- amorphous Y0.5Zr0.5O1.27N0.32 on GaN: r²SCAN (remark: a learned potential made the glass) dielectric film density 5.151 g/cc, electronic dielectric constant of the gate insulator 4.635
- a-Si0.6Ti0.4O2 on an AlGaAs2 substrate: r²SCAN (remark: a learned potential made the glass; this method failed its lab check) dielectric film density 2.410 g/cc, electronic dielectric constant of the gate insulator 2.713
- a-SnTiO4 on a 4H-SiC substrate: r²SCAN (remark: a learned potential made the glass) dielectric film density 4.488 g/cc, electronic dielectric constant of the gate insulator 4.007
- a-Ho0.6Al0.4O1.5 on a 3C-SiC substrate: r²SCAN (remark: a learned potential made the glass; this method failed its lab check) dielectric film density 6.578 g/cc, electronic dielectric constant of the gate insulator 3.367
- amorphous Be0.7Ta0.3O1.45 on 4H-SiC: r²SCAN (remark: a learned potential made the glass) dielectric film density 4.986 g/cc, electronic dielectric constant of the gate insulator 3.233
- a-Si0.9Pr0.1O1.95 on a GaN substrate: r²SCAN (remark: a learned potential made the glass) dielectric film density 2.580 g/cc, electronic dielectric constant of the gate insulator 2.256
- amorphous Sr0.8Ti0.2O1.2 on GaN: r²SCAN (remark: a learned potential made the glass) dielectric film density 4.059 g/cc, electronic dielectric constant of the gate insulator 3.249
- a-Ga0.9Nb0.1O1.6 on a Si substrate: r²SCAN (remark: a learned potential made the glass; this method failed its lab check) dielectric film density 4.768 g/cc, electronic dielectric constant of the gate insulator 3.404
- amorphous SnO2 on monolayer WS2: r²SCAN (remark: a learned potential made the glass; this method failed its lab check) dielectric film density 6.070 g/cc, electronic dielectric constant of the gate insulator 4.115
- amorphous Ta1O2.14N0.24 on InAlAs2: r²SCAN (remark: a learned potential made the glass; this method failed its lab check) dielectric film density 7.272 g/cc, electronic dielectric constant of the gate insulator 4.329
- amorphous Ga0.9Si0.1O1.55 on Si: r²SCAN (remark: a learned potential made the glass; this method failed its lab check) dielectric film density 4.501 g/cc, electronic dielectric constant of the gate insulator 3.117
- a-Si0.7Al0.3O1.59N0.18 on a 1L-MoS2 substrate: r²SCAN (remark: a learned potential made the glass; this method failed its lab check) dielectric film density 2.367 g/cc, electronic dielectric constant of the gate insulator 2.336
- a-Hf0.9Ca0.1O1.16N0.5 on a 4H-SiC substrate: r²SCAN (remark: a learned potential made the glass) dielectric film density 8.996 g/cc, electronic dielectric constant of the gate insulator 4.943
- a-P2O5 on a GaN substrate: r²SCAN (remark: a learned potential made the glass) dielectric film density 1.923 g/cc, electronic dielectric constant of the gate insulator 1.993
- a-Nb2Ti2O9 on an InGaAs2 substrate: r²SCAN (remark: a learned potential made the glass; this method failed its lab check) dielectric film density 3.200 g/cc, electronic dielectric constant of the gate insulator 3.854
- amorphous Y0.7Ba0.3O1.35 on GaN: r²SCAN (remark: a learned potential made the glass) dielectric film density 4.937 g/cc, electronic dielectric constant of the gate insulator 3.595
- a-La0.6Be0.4O1.3 on a GaN substrate: r²SCAN (remark: a learned potential made the glass) dielectric film density 5.557 g/cc, electronic dielectric constant of the gate insulator 3.908
- a-TaYO4 on a GaSb substrate: r²SCAN (remark: a learned potential made the glass; this method failed its lab check) dielectric film density 6.546 g/cc, electronic dielectric constant of the gate insulator 3.909
- a-Hf0.6La0.4O1.8 on a 1L-WSe2 substrate: r²SCAN (remark: a learned potential made the glass; this method failed its lab check) dielectric film density 7.774 g/cc, electronic dielectric constant of the gate insulator 4.109
- a-Si0.7Hf0.3O2 on a Ga2AsP substrate: r²SCAN (remark: a learned potential made the glass; this method failed its lab check) dielectric film density 3.711 g/cc, electronic dielectric constant of the gate insulator 2.463
- a-Zn0.6Y0.4O1.2 on a 1L-WS2 substrate: r²SCAN (remark: a learned potential made the glass; this method failed its lab check) dielectric film density 5.219 g/cc, electronic dielectric constant of the gate insulator 3.886
- a-Ga0.8Si0.2O1.16N0.29 on a GaAs substrate: r²SCAN (remark: a learned potential made the glass; this method failed its lab check) dielectric film density 4.208 g/cc, electronic dielectric constant of the gate insulator 3.296
- a-TaO2.14N0.24 on an InAs substrate: r²SCAN (remark: a learned potential made the glass; this method failed its lab check) dielectric film density 7.272 g/cc, electronic dielectric constant of the gate insulator 4.329
- a-Al0.6Hf0.4O1.24N0.31 on a SiGe3 substrate: r²SCAN (remark: a learned potential made the glass; this method failed its lab check) dielectric film density 5.978 g/cc, electronic dielectric constant of the gate insulator 3.709
- a-Al0.6Hf0.4O1.7 on a GaP substrate: r²SCAN (remark: a learned potential made the glass; this method failed its lab check) dielectric film density 5.740 g/cc, electronic dielectric constant of the gate insulator 3.253
- a-YO1.09N0.27 on a Si substrate: r²SCAN (remark: a learned potential made the glass; this method failed its lab check) dielectric film density 4.859 g/cc, electronic dielectric constant of the gate insulator 4.306
- a-Mg0.6Ga0.4O1.2 on a GaSb substrate: r²SCAN (remark: a learned potential made the glass; this method failed its lab check) dielectric film density 3.887 g/cc, electronic dielectric constant of the gate insulator 3.088
- a-Si0.6B0.4O1.8 on a 4H-SiC substrate: r²SCAN (remark: a learned potential made the glass) dielectric film density 1.946 g/cc, electronic dielectric constant of the gate insulator 2.038
- a-Y0.8Zr0.2O0.97N0.42 on a GaN substrate: r²SCAN (remark: a learned potential made the glass) dielectric film density 4.963 g/cc, electronic dielectric constant of the gate insulator 4.703
- a-GaO1.29N0.14 on an InAs substrate: r²SCAN (remark: a learned potential made the glass; this method failed its lab check) dielectric film density 5.039 g/cc, electronic dielectric constant of the gate insulator 3.616
- a-Si0.9Ti0.1O1.71N0.19 on a 4H-SiC substrate: r²SCAN (remark: a learned potential made the glass) dielectric film density 2.327 g/cc, electronic dielectric constant of the gate insulator 2.421
- a-Zr0.9Si0.1O1.22N0.52 on a 1L-MoS2 substrate: r²SCAN (remark: a learned potential made the glass; this method failed its lab check) dielectric film density 5.112 g/cc, electronic dielectric constant of the gate insulator 5.247